Calculated properties

Q: What does a mean-field microkinetic model on r2SCAN+rVV10//rev-vdW-DF2 (worse than guessing on published processes) give for Ru thermal ALD on a substrate of Ru(0001) (pulse sequence: Ru(1,5-COD)(CO)3, O2, NH3) (doses: 10 Pa for 2 s then 100 Pa for 10 s then 100 Pa for 10 s, with 5 s purges, cod: 1,5-cyclooctadiene) (remark: this model missed its lab check; the model has no sink for the precursor's carbon, so any that stays limits growth; self-limited growth, with solid C favoured)?
A: The net Ru loading per cycle at T = 300 °C is 0.23 atoms/nm².

Q: What does a mean-field microkinetic model on rev-vdW-DF2 (worse than guessing on published processes) give for thermal ALD of RuSi using RuF5 followed by SiH3Cl on Ru/Si-terminated CsCl-type RuSi(110) (doses: 10 Pa for 2 s then 100 Pa for 10 s, with 5 s purges) (remark: this model missed its lab check; some by-products' volatility is assumed; saturation is unsure, as dense layers rebuild the surface; by-products leave only because the model's crowding weakens their binding; self-limited growth, off the film's composition; the amount may depend on the film's assumed reach)?
A: The net Ru loading per cycle at T = 300 °C is 3.6 atoms/nm², the net Si loading per cycle at T = 300 °C is 2.2 atoms/nm², the net Ru loading per cycle at T = 400 °C is 20 atoms/nm² and the net Si loading per cycle at T = 400 °C is 30 atoms/nm².